Relaxed structures from a DFT study of interstitial H near the interface of Hf0.5Zr0.5O2/SiO2 on Si(001)

They can include metastable forms and reference structures, such as a clean host or a free molecule. Learned potentials proposed many of the starting structures, and made any amorphous part.

A periodic cell (H9Hf34O260Si244Zr32, charge +1), relaxed in HSE06:
579
Lattice="10.8885 10.8885 0 -10.8885 10.8885 0 1.0861 -0.355 38.0228" pbc="T T T"
O -2.559 8.102 0.211
O -8.029 13.608 0.151
O 2.863 13.609 0.158
O -2.556 18.998 0.224
Si -1.423 9.261 0.282
Si -6.857 14.736 0.3
Si 4.037 14.735 0.311
Si -1.417 20.153 0.29
Si 1.601 1.723 0.427
Si 2.005 7.044 0.398
Si -6.772 9.388 0.435
Si 4.108 9.374 0.431
Si 1.607 12.609 0.437
Si 2.019 17.941 0.396
Si -3.678 6.965 0.511
Si -3.669 17.856 0.523
Si -1.704 3.57 0.626
Si -3.378 12.683 0.593
Si 7.516 12.681 0.594
Si -1.702 14.457 0.63
Si 0.248 8.146 1.562
Si -8.051 10.941 1.626
Si 2.839 10.933 1.629
Si 0.255 19.033 1.561
Si 3.031 5.454 1.733
Si -2.403 10.901 1.726
Si 8.488 10.902 1.731
Si -5.213 13.67 1.669
Si 5.679 13.664 1.673
Si 3.034 16.346 1.736
Si -2.569 5.381 1.811
Si -5.245 8.19 1.754
Si 5.641 8.188 1.755
Si -2.563 16.269 1.819
Si 0.109 2.759 1.859
Si 0.111 13.647 1.865
Si -1.096 6.79 3.005
Si -9.349 9.534 3.003
Si 1.535 9.532 3.007
Si -6.612 12.266 2.983
Si 4.279 12.26 2.986
Si -1.089 17.68 3.008
Si 1.563 4.153 3.075
Si -6.536 6.799 3.134
Si 4.349 6.797 3.133
Si -3.849 9.567 3.055
Si 7.038 9.568 3.055
Si 1.566 15.043 3.078
Si -1.096 1.292 3.197
Si -3.956 4.105 3.166
Si -1.097 12.177 3.197
Si -3.958 14.994 3.166
Si -2.531 2.706 4.439
Si 0.219 5.485 4.444
Si -7.968 8.191 4.386
Si -2.477 8.161 4.374
Si 2.919 8.188 4.389
Si -5.254 10.914 4.384
Si 5.638 10.913 4.389
Si -7.955 13.625 4.379
Si -2.533 13.594 4.437
Si 2.937 13.625 4.381
Si 0.223 16.376 4.448
Si -2.475 19.052 4.373
Si -5.236 5.466 4.54
Si -10.621 10.836 4.495
Si 0.264 10.834 4.5
Si -5.238 16.354 4.54
Si -1.15 4.089 5.773
Si 4.256 4.079 5.799
Si -3.824 6.834 5.805
Si 1.575 6.842 5.777
Si -6.597 9.543 5.759
Si -1.146 9.494 5.794
Si 4.293 9.542 5.76
Si -9.276 12.258 5.786
Si -3.902 12.25 5.775
Si 1.614 12.259 5.787
Si 6.991 12.251 5.779
Si -1.15 14.979 5.77
Si 4.261 14.968 5.802
Si -3.823 17.723 5.801
Si 1.578 17.737 5.778
Si -1.142 20.387 5.79
Si 0.22 2.726 7.128
Si 2.916 5.47 7.13
Si -5.222 8.192 7.132
Si 5.671 8.192 7.133
Si -2.521 10.884 7.105
Si 8.377 10.888 7.107
Si -5.248 13.616 7.131
Si 0.22 13.618 7.124
Si 5.648 13.618 7.136
Si 2.92 16.365 7.129
Si -2.488 5.447 7.161
Si 0.213 8.154 7.159
Si -7.931 10.905 7.155
Si 2.961 10.906 7.155
Si -2.488 16.338 7.158
Si 0.216 19.051 7.159
Si -1.164 1.364 8.472
Si -3.88 4.083 8.494
Si 1.566 4.114 8.482
Si -6.587 6.813 8.486
Si -1.138 6.805 8.53
Si 4.303 6.808 8.478
Si -9.311 9.533 8.494
Si -3.859 9.549 8.492
Si 1.581 9.524 8.484
Si 7.043 9.548 8.489
Si -6.57 12.267 8.513
Si -1.168 12.25 8.459
Si 4.325 12.267 8.516
Si -3.886 14.971 8.482
Si 1.568 15.009 8.475
Si -1.135 17.7 8.523
Si 2.961 2.784 9.825
Si 5.656 5.448 9.847
Si 2.962 8.178 9.845
Si 0.175 10.865 9.802
Si 11.065 10.874 9.825
Si -2.54 13.596 9.832
Si 2.963 13.682 9.817
Si -5.233 5.449 9.853
Si 0.217 5.44 9.876
Si -7.93 8.186 9.851
Si -2.522 8.177 9.862
Si 8.382 8.181 9.867
Si -5.194 10.913 9.859
Si 5.714 10.912 9.854
Si 8.358 13.6 9.852
Si 0.22 16.338 9.868
Si 1.571 12.267 11.031
Si 1.569 1.387 11.066
Si -1.197 4.093 11.194
Si -3.899 6.823 11.209
Si 1.594 6.817 11.202
Si 7.003 6.816 11.199
Si -6.532 9.54 11.193
Si -1.179 9.539 11.234
Si 4.382 9.524 11.171
Si -1.201 14.979 11.16
Si 1.593 17.713 11.206
Si 4.324 4.106 11.252
Si 9.716 9.541 11.259
Si 7.036 12.248 11.278
Si -3.861 12.251 11.266
Si 4.322 14.999 11.259
Si 2.996 10.981 12.342
Si 0.186 2.667 12.428
Si -7.917 10.984 12.397
Si 0.172 13.541 12.375
Si 0.219 8.173 12.544
Si -2.549 5.478 12.566
Si 2.976 5.513 12.588
Si -5.208 8.183 12.626
Si 5.706 8.174 12.617
Si -5.202 13.628 12.641
Si 5.681 13.621 12.643
Si -2.536 16.352 12.551
Si 2.971 16.41 12.594
Si 0.234 19.066 12.571
Si -2.556 10.848 12.661
Si 8.341 10.853 12.689
Si 1.538 4.06 13.707
Si -9.216 9.616 13.743
Si 1.693 9.609 13.656
Si 1.528 14.913 13.65
Si -1.159 6.84 13.922
Si -6.604 12.227 13.914
Si -1.104 12.219 13.868
Si 4.284 12.191 13.897
Si 9.794 12.223 13.912
Si -1.142 17.697 13.91
Si -6.645 6.935 14.05
Si 4.281 6.901 14.024
Si -3.857 15.015 14.005
Si 7.004 15.024 14.007
Si -3.877 9.491 14.125
Si 7.021 9.476 14.142
Si 2.608 13.386 15.01
Si 0.065 16.048 15.025
Si 2.629 2.538 15.067
Si 0.042 5.203 15.055
Si 3.282 8.756 15.134
Si 0.563 11.067 15.054
Si 0.567 0.204 15.155
Si -2.161 2.99 15.153
Si -7.578 8.825 15.211
Si -5.764 10.435 15.203
Si 5.095 10.387 15.202
Si -2.148 13.851 15.16
Si -5.047 5.774 15.307
Si 5.884 5.76 15.315
Si 8.267 7.839 15.451
Si -2.662 7.862 15.457
O 1.573 1.411 15.593
O -1.053 4.105 15.647
O 1.556 12.26 15.573
O -1.021 14.952 15.643
O -3.834 6.772 15.737
O 7.081 6.771 15.77
H 0.89 16.664 16.087
H 0.802 5.827 16.16
O 3.042 14.253 16.32
O 3.049 3.333 16.422
O 0.241 10.161 16.388
O -2.713 13.089 16.496
O 8.174 13.112 16.485
O 2.447 8.582 16.568
H 5.351 10.812 16.608
H -5.482 10.852 16.606
O 0.333 21.172 16.567
O 5.187 5.365 16.736
O -8.305 8.787 16.713
O 5.129 16.317 16.735
O -1.923 18.973 16.933
O -2.046 8.11 16.972
Si 1.222 9.3 17.363
Si 1.327 20.314 17.536
Si 2.595 14.279 17.868
O 6.51 14.485 17.908
O -0.768 16.778 17.879
Si 2.571 3.428 17.961
O -0.934 5.936 18.039
Si -3.007 13.587 18.001
Si 7.88 13.633 17.981
O -4.431 14.355 17.967
O 1.068 4.072 18.071
O 0.316 8.213 18.13
O 1.085 14.869 18.052
Si -5.552 15.504 18.146
Si 5.32 15.547 18.129
Si -0.989 18.36 18.118
O 0.435 19.113 18.144
Si -1.143 7.531 18.194
O 2.621 12.772 18.41
O -1.644 3.478 18.491
O 1.864 10.263 18.476
O -1.672 14.397 18.474
O 2.57 1.962 18.612
O 3.831 4.223 18.639
Si -0.399 4.527 18.648
O 3.835 15.052 18.594
Si -0.369 15.38 18.593
O -8.995 10.327 18.758
O 7.48 12.403 18.919
O -3.284 12.362 18.992
O 5.983 5.533 19.322
O -4.999 5.574 19.34
Si 1.964 11.627 19.3
Si -8.91 11.721 19.581
O -1.663 18.491 19.603
O -1.827 7.857 19.662
O 0.491 12.168 19.779
O 0.48 1.329 20.001
O -4.213 10.134 20.037
O 6.646 10.159 19.999
O -0.171 4.742 20.229
O -0.186 15.626 20.177
Si -3.325 11.475 20.324
Si 7.458 11.542 20.264
O -1.75 11.139 20.639
O 9.022 11.25 20.605
O 2.845 11.374 20.61
Si -4.522 5.258 20.853
O -8.026 11.592 20.924
Si -4.565 16.122 20.874
O -3.065 4.636 21.129
Si -0.43 11.934 21.067
Si -0.579 1.111 21.175
Si -1.461 18.774 21.18
Si -1.685 8.093 21.26
Hf 6.129 8.773 21.277
Hf -4.914 8.863 21.346
O -3.071 15.646 21.269
O -4.537 6.745 21.521
O -5.644 15.063 21.489
O 5.303 15.11 21.546
O -0.441 19.911 21.524
O 6.153 6.679 21.582
O 6.896 12.31 21.57
O 3.377 5.962 21.745
O -0.547 9.064 21.723
O -3.837 12.197 21.666
O 7.989 8.278 21.833
Zr -1.113 15.384 21.838
O 3.241 16.676 21.767
Zr -1.164 4.564 21.855
O -6.764 8.294 21.932
O -0.8 13.3 21.93
O -0.932 2.488 22.044
O 4.223 8.537 22.049
O -1.554 6.681 22.097
O -3.045 8.641 22.07
O 1.652 7.874 22.188
O 2.934 14.022 22.244
O -1.255 17.474 22.195
O 1.548 18.616 22.227
O 2.808 3.313 22.258
Si 3.884 4.508 22.273
O 0.473 11.294 22.289
Si 3.907 15.3 22.295
Si 3.016 18.125 22.438
Si 3.118 7.382 22.468
O 10.934 11.232 22.457
Hf 2.763 11.893 22.48
O -5.481 10.339 22.618
O 6.328 9.862 22.847
Hf -7.797 12.04 22.827
O 4.567 11.516 23.098
Zr 0.675 20.183 23.149
O 0.387 4.897 23.216
Zr 0.69 9.276 23.241
O 0.424 15.599 23.207
O -8.332 10.059 23.3
Zr -3.271 17.524 23.291
Zr -3.302 6.76 23.371
Hf 6.545 11.81 23.441
O 2.531 10.079 23.536
Hf -4.329 11.83 23.563
O -6.033 12.89 23.633
O 1.537 1.913 23.77
O 3.83 4.729 23.923
O -4.477 5.196 23.882
O 1.622 12.79 23.942
O -4.419 15.948 23.878
O -2.068 4.94 23.963
Hf -0.437 12.568 24.012
O -2.475 12.938 24.041
O 3.857 15.531 23.95
O -2.021 15.772 23.963
Hf -0.503 1.617 24.078
O 3.401 7.356 24.121
O -5.011 7.75 24.097
Zr 4.565 9.464 24.066
O 3.341 18.17 24.108
Hf 1.848 3.921 24.236
O 5.961 7.656 24.187
Zr -6.484 9.311 24.171
O 8.314 12.833 24.238
Hf 1.891 14.784 24.311
O 5.846 13.256 24.721
Zr -0.469 16.954 24.735
O 0.557 18.789 24.71
Zr -0.465 6.064 24.832
O 0.578 7.888 24.756
O -0.287 10.745 24.773
O 10.617 10.683 24.837
O -2.171 18.316 24.804
O -2.143 7.506 24.854
O -4.679 10.249 24.943
Hf 5.083 6.029 25.049
Zr 7.398 14.622 24.981
O -7.213 11.274 25.133
H 2.692 11.987 25.059
Zr -3.385 14.569 25.087
Hf 5.022 16.99 25.083
O 6.089 10.543 25.187
O 0.102 3.18 25.335
O 0.087 14.013 25.393
O 1.421 5.587 25.52
O 3.527 11.699 25.473
O 1.377 16.452 25.483
O -4.318 12.64 25.57
Zr -6.35 13.14 25.811
O 2.699 3.065 25.952
Hf 2.216 7.432 26.047
O 3.734 9.014 26.023
O -5.316 14.958 25.995
O -7.224 8.832 26.08
O 2.681 14.084 26.103
O 5.572 15.218 26.114
Hf 2.097 18.292 26.068
Zr 4.526 13.429 26.305
O 6.74 6.235 26.403
O -4.187 6.418 26.42
O 3.814 6.196 26.598
O 8.583 9.696 26.627
O -2.26 9.793 26.597
O -1.072 16.914 26.647
O 3.699 17.04 26.603
O -1.128 6.021 26.689
Hf 8.327 7.524 26.829
Zr -4.074 10.679 26.813
O 1.447 0.819 26.942
O -3.012 3.675 26.921
Hf -2.58 7.639 26.863
Hf -0.355 10.498 26.858
Hf 10.474 10.463 26.857
O 1.29 9.181 26.972
Zr -7.888 10.519 26.994
Zr 6.733 10.461 27.026
O 1.44 11.721 27.004
O -2.91 14.638 26.997
O 1.221 20.051 26.961
O -0.949 1.508 27.096
Zr 3.008 10.51 27.137
Hf 0.92 2.753 27.214
O -0.967 12.388 27.165
Hf 0.883 13.657 27.305
O -6.17 11.774 27.403
O 4.85 11.696 27.51
O 6.51 8.635 27.717
O -4.374 8.861 27.654
Zr -4.399 4.961 27.948
Zr -4.405 15.784 27.963
O 1.926 6.951 28.111
O -0.932 7.935 28.144
O 1.817 17.81 28.134
O 7.334 11.993 28.199
O -0.956 18.802 28.16
O -0.532 3.949 28.258
O -3.627 12.041 28.259
O 4.97 14.263 28.279
O -0.523 14.834 28.315
O 2.22 3.807 28.394
Hf 8.862 13.427 28.431
Hf -2.05 13.41 28.493
O -5.995 14.498 28.484
O 2.247 14.708 28.471
Zr 3.319 5.509 28.55
O -2.878 6.175 28.621
Zr 3.245 16.479 28.589
O -2.867 17.034 28.622
Hf -0.947 5.88 28.848
O -5.721 6.364 28.922
O -0.275 10.36 28.94
Hf -0.942 16.775 28.874
O 5.202 6.335 28.987
O -8.151 9.718 28.964
O 10.566 10.368 28.955
Zr 0.799 8.527 29.087
O 2.767 9.725 29.061
Zr 0.764 19.449 29.09
Zr 5.697 12.659 29.346
Zr -5.298 12.766 29.296
O 0.897 1.904 29.452
Hf -5.134 8.344 29.472
O 0.931 12.783 29.475
O 7.265 14.345 29.483
O -3.617 14.36 29.512
Hf 5.803 8.206 29.571
O 5.488 10.422 29.749
O -5.504 10.463 29.733
O -7.177 12.389 29.963
O 3.777 12.369 29.982
O 0.193 6.927 30.207
O 0.179 17.844 30.239
Hf 2.354 2.984 30.283
O 9.223 12.78 30.329
Hf 2.389 13.846 30.333
O 2.899 5.115 30.444
O -1.635 12.778 30.367
O 7.418 8.126 30.541
O -3.536 8.215 30.472
O 2.992 15.975 30.487
Hf -7.306 10.364 30.607
Hf 3.68 10.363 30.668
Zr -0.009 11.389 30.684
Zr 10.865 11.414 30.676
O -1.343 4.672 30.83
O -1.345 15.573 30.855
O -6.496 8.469 30.968
O 4.447 8.467 31.037
O 0.829 9.365 30.997
O 0.865 20.279 30.994
O -5.056 13.4 31.346
O 5.837 13.416 31.354
Zr -2.979 14.155 31.518
Zr 7.921 14.156 31.498
O 1.959 0.863 31.691
O 1.055 3.7 31.732
O 1.986 11.74 31.694
O 1.067 14.607 31.729
Si -3.183 8.426 32.033
O 3.499 3.392 32.145
Si -0.309 4.507 32.051
Si 7.739 8.406 32.097
Si -0.301 15.406 32.066
O -3.81 4.964 32.174
O 3.49 14.243 32.203
O -3.813 15.851 32.197
O -1.727 7.855 32.282
Hf 0.26 7.866 32.257
Hf 0.294 18.767 32.268
O 2.403 7.224 32.372
O -3.409 9.977 32.395
O 7.488 9.969 32.396
O -1.005 11.034 32.395
O 9.881 11.049 32.391
O 2.408 18.11 32.359
O -1.69 18.754 32.368
Zr 2.51 5.193 32.564
Si -6.071 13.498 32.617
Si 4.834 13.486 32.638
Zr 2.527 16.083 32.583
O 0.34 5.818 32.714
O -3.087 12.616 32.731
O 7.794 12.612 32.712
O 0.357 16.712 32.732
O 3.222 9.841 32.798
O -7.67 9.851 32.776
O -4.385 7.622 32.866
O 6.528 7.619 32.931
Si -2.482 11.158 33.032
Si 8.406 11.161 33.028
O -6.637 12.02 32.991
O 4.284 11.986 32.975
O 4.752 5.976 33.085
Hf -6.816 7.97 33.057
Hf 4.058 7.951 33.109
Si -8.143 11.373 33.084
Si 2.76 11.368 33.097
O 4.744 16.859 33.057
O -1.113 3.597 33.161
Si -4.501 5.968 33.202
Si 6.397 5.961 33.238
O -1.093 14.487 33.178
O -5.469 14.217 33.948
O 0.289 8.722 34.036
O 5.44 14.203 33.963
O 0.324 19.624 34.05
O 1.922 0.784 34.402
O 1.938 11.674 34.41
O 2.436 5.235 34.514
O 2.46 16.126 34.528
O -3.695 5.857 34.608
O -2.646 10.969 34.646
O 8.241 10.971 34.642
O -3.673 16.721 34.635
Si -0.898 3.442 34.827
Si -0.884 14.328 34.839
O 3.401 7.64 34.947
O 3.434 18.536 34.909
O 0.624 2.885 35.169
O 0.639 13.77 35.181
O -1.632 7.469 35.344
O -2.08 13.395 35.346
O 8.796 13.398 35.339
O 3.481 2.541 35.423
O -1.256 4.913 35.373
O 3.494 13.424 35.429
O -1.231 15.797 35.396
O -1.602 18.351 35.358
Si 1.956 1.95 35.541
Si -0.143 8.147 35.473
Si -5.783 13.694 35.478
Si 5.116 13.689 35.495
Si -0.116 19.041 35.48
Si -2.4 6.064 35.58
Si 2.43 6.472 35.56
O -4.684 12.482 35.614
O 6.204 12.468 35.632
Si 1.968 12.838 35.553
Si -2.374 16.948 35.597
Si 2.468 17.38 35.553
Si -3.076 12.148 35.665
Si 7.814 12.143 35.669
O 0.923 6.988 35.828
O 0.962 17.894 35.838
O -0.081 9.228 36.707
O -5.458 14.7 36.717
O 5.442 14.697 36.729
O -0.072 20.121 36.717
O 1.876 1.258 36.999
O 2.854 5.9 37.014
O 1.887 12.14 37.007
O 2.897 16.805 37.005
O -3.015 5.997 37.076
O -2.998 16.884 37.089
H -5.042 9.6 37.243
H 5.834 9.588 37.238
O -2.735 11.696 37.163
O 8.169 11.69 37.163
H -0.152 3.634 37.311
H -0.145 14.522 37.319
O -6.773 7.903 37.987
O 4.109 7.886 37.983
